Crystal  Symmetry  Case  Theory  Remark  Result
Ga4TeSeS2  -  sheet, +2% biaxial strain in its plane  LDA  -  calculated minimum vertical band gap 1.303 eV
Sc₃Y₃AlN₇  Cm  -  LDA  doubtful: the gap is so narrow that the bands may be crossed or inverted  calculated E_gap 0.14 eV
SrAl₂TiO₆  R32  -  SevenNet-0 (machine-learned potential)  -  lowest optical-branch frequency at the BZ center (negative for an imaginary mode) -310.4 cm-1
ZrSnSe₄  -  nanosheet, uniaxial strain εxx = +0.5%, x ∥ shortest lattice vector  GGA-PBEsol  -  electronic DOS in a window of about ±0.2 eV centered on the Fermi energy 0.204 states/eV per atom; strain energy 0.164 meV atom⁻¹; 2D uniaxial stress σ (positive in tension) 0.213 N/m
Fe₃Mn  R3̄m  -  MACE-MPA-0 (machine-learned potential)  -  formation energy from the elements 0.06 eV per atom
HfTiS₂Se₂  -  nanosheet, uniaxial strain εxx = +1.5%, x ∥ shortest lattice vector  GGA-PBEsol  doubtful  E_vac − EF 5.45 eV
ordered Sn₀.₂₅Ge₀.₇₅O₂  P2  -2% strain applied along the [001] axis  GGA-PBEsol  doubtful  hole conductivity effective mass (directional harmonic mean) 3.526 m₀
Mn2Ir5CuSi2  Pbam  -  GGA-PBE  -  a 9.023 Å; unit-cell parameter b 9.077 Å; unit-cell parameter c 3.520 Å